DFT results

indium gallium antimonide (InGaSb2) [P3m1, no. 156]; MS2; formation enthalpy -0.1 eV/atom
HfZrTi2O8 [I-4m2]; r2SCAN meta-GGA (remark: doubtful: it includes the strain energy of another functional's geometry); formation enthalpy -3.5 eV/atom
Mg3Ir intermetallic [P6_3/mmc, no. 194], biaxially strained by +1.5% in the (0001) plane; r2SCAN meta-GGA; calculated E_gap 0.0 eV
Na2Ge2Se5 [Cmcm, no. 63], -2.4% uniaxial deformation along [010]; r2SCAN meta-GGA; calculated direct band gap 1.908 eV
Ge7Sn [P3m1, no. 156], biaxially strained by +2% in the (0001) plane; PET-OMAD-S (machine-learned potential); mean atomic volume 25 Å^3/atom
gallium aluminum arsenide (Ga2AlAs3) [Imm2, no. 44]; PET-OMat-S (machine-learned potential); mean atomic volume 24 Å^3/atom
PdTe2 (palladium ditelluride) [P-3m1, no. 164]; r2SCAN meta-GGA; DOS near EF (about ±0.2 eV) 0.475 states/eV per atom
MgCdZn4O6 [P3m1]; GGA-PBE; a-axis lattice constant 3.335 Å; unit-cell edge length c 16.28 Å; crystallographic density Dx 5.233 g/cm³; average distance from each atom to its closest neighbor 2.013 Å
Cr2SbCl [R-3m]; GGA-PBEsol; formation enthalpy 0.2 eV/atom
ReMoS2Te2 [P3m1, no. 156], -4.5% biaxial strain in (0001), no Poisson relaxation; PBE+D3(BJ); average distance from each atom to its closest neighbor 2.485 Å; d_min(S–first shell) 2.342 Å; d_max from S to its first coordination shell 2.371 Å
Ba2HgIn2O6 [R-3m]; GGA-PBEsol; formation enthalpy -1.4 eV/atom
Mg5S3Se2 [R3m, no. 160]; PET-OMat-S (machine-learned potential); formation enthalpy -1.3 eV/atom
Ca2TiMnBi4 intermetallic [P-4m2, no. 115]; GGA-PBEsol (remark: doubtful); total magnetic moment per atom 0.4 μB/atom
Rb2K4Co2O5 [P42/mnm]; PBE+U; highest spin moment of any atom 2.510 Bohr magnetons
Mn [Fm-3m]; GGA-PBEsol; elastic stiffness constant C44 189.9 GPa
In2AsP [P-4m2, no. 115], +2.4% biaxial strain in (001), no Poisson relaxation; GGA-PBEsol (remark: without LO-TO splitting); highest optical phonon frequency at Γ 275 cm^-1
PtAg2 intermetallic [I4/mmm, no. 139]; TPSS; calculated E_gap 0.0 eV
hafnium zirconium arsenide (HfZrAs4) [Pmn2_1, no. 31], biaxially strained by +3% in the (100) plane; GGA-PBEsol; calculated E_gap 0.0 eV
Hf2Zr3NbN6 [P3m1]; revPBE (remark: doubtful: it includes the strain energy of another functional's geometry); formation enthalpy -1.6 eV/atom
titanium yttrium aluminum oxide (TiYAl2O6) [P-3m1, no. 164], +6.75% shear deformation between [1-100] and [0001]; PW91; total magnetic moment per atom 0.1 μB/atom
cobalt zirconium phosphide (CoZrP2) [P4/nmm, no. 129], +2% uniaxial deformation along [001]; MACE-MPA-0 (machine-learned potential); wavenumber of the lowest-lying optical phonon at the Brillouin zone centre (negative if imaginary) 84.38 cm^-1
Al2SeS [P3m1, no. 156], +4.5% biaxial strain in (0001), no Poisson relaxation; r2SCAN+D3(BJ); conduction-band effective mass 0.51 m₀
Ag2MgSiS4 [I-4, no. 82]; SevenNet-0 (machine-learned potential); formation enthalpy -0.7 eV/atom
Cs2FCl [R-3m], +2.4% biaxial strain in the (0001) plane, other dimensions held; HSE06@PBE; calculated direct band gap 6.234 eV